First-principles data

Within DFT (PBEsol), CdMg3Se6Zn2 (P3m1) is found to have a mh* (harmonic average over directions) of 0.440 mₑ.
Within DFT (PBE), SrI2 (Fm-3m) (+3% biaxial strain in the (001) plane, other dimensions held) is found to have a mh* (harmonic average over directions) of 0.652 mₑ, a strain energy of 10.64 meV atom⁻¹ and a mean in-plane normal stress in the tension-positive convention of 1.484 GPa.
O4ScTa (P-4m2) (at p = 7.5 GPa) was studied in DFT (PBE), where its mh* (harmonic average over directions) equals 1.112 mₑ.
Within r²SCAN+rVV10, F2Ge2O (C2/m) is found to have a mh* (harmonic average over directions) of 0.871 mₑ.
Within PBE+U, cubic HfO3Pb (Pm-3m) (remark: doubtful) is found to have a mh* (harmonic average over directions) of 1.642 mₑ.
Within DFT (PBE), hexagonal GaN (uniaxial strain ε = -1% along [11-20]) is found to have a mh* (harmonic average over directions) of 0.410 mₑ, a strain energy of 1.056 meV atom⁻¹ and a longitudinal stress in uniaxial tension (+) or compression (−) of -2.817 GPa. In the lab, unstrained GaN (P63mc) shows a hole mass of 0.6 m_e (density-of-states).
SeTeZn2 (P3m1) was studied in DFT (PBE), where its mh* (harmonic average over directions) equals 0.195 mₑ.
HfO4Ti (Pmc2_1) (-1.5% (100) biaxial strain) was studied in DFT (PBEsol), where its mh* (harmonic average over directions) equals 4.289 mₑ, its strain energy equals 1.666 meV atom⁻¹ and its mean in-plane normal stress in the tension-positive convention equals -0.817 GPa.
Within DFT (PBEsol), Ba2CaO9Ti3 (Amm2) (-1.5% (001) biaxial strain) (remark: doubtful) is found to have a mh* (harmonic average over directions) of 1.273 mₑ.
AlGaIn2P4 (R3m) (+2.4% [11-20] uniaxial strain, lateral dimensions fixed) was studied in DFT (PBE), where its mh* (harmonic average over directions) equals 0.177 mₑ, its strain energy equals 4.955 meV atom⁻¹ and its longitudinal stress in uniaxial tension (+) or compression (−) equals 2.808 GPa.
Within DFT (PBEsol), Cs2PdI2F4 (C2/m) (-0.5% uniaxial strain along [010]) is found to have a mh* (harmonic average over directions) of 0.260 mₑ.
Within DFT (PBEsol), GeO4Si (P321) (remark: doubtful) is found to have a mh* (harmonic average over directions) of 2.158 mₑ.